DFT results

Compound & Symmetry & System & Theory & Remark & Result & experimental value \\
\hline
Pt2Si & I4/mmm & - & r²SCAN & - & cell length a 3.944 Å; c-axis length 5.959 Å & a = 3.93, c = 5.92 Å (ZrH2 type) \\
BAs & F-43m, No. 216 & bismuth on an arsenic site at a coherent twin boundary (CTB) on (111), rotational twin, 0 charge state, energy at its bulk site set to zero & HSE06 on r2SCAN geometries (VASP) & not checked against measurements & site energy at 1.1 Å from the fault center toward the cation face (hexagonal stacking) -0.096 eV; relative energy of the site in a cubic-stacked layer 1.7 Å from the fault centre towards the anion-terminated face -0.022 eV & - \\
Pca2_1 ZrO2 (001) slab in vacuum (6 cation layers) & - & polar axis ∥ c, 1×2 cell (53 Å²), F⁻ added on the (+) face and O→F substitution on the (−) face, 3 each per cell & PBEsol on r2SCAN+rVV10 geometries & not checked against measurements; includes the effect of the field from its faces' net charge; rough, as the bare film leaves this phase & total-energy change from the pristine slab per charge pair introduced at the surfaces, with HF as reactant and H2O as product (negative = exothermic) -2.513 eV & - \\
the reaction SiFCH3* → CH3* + SiF* on Si-terminated NbSi2(10-12) & - & - & RPBE//rev-vdW-DF2 & not checked against measurements & ΔE of reaction with adsorbates at infinite separation -0.34 eV & - \\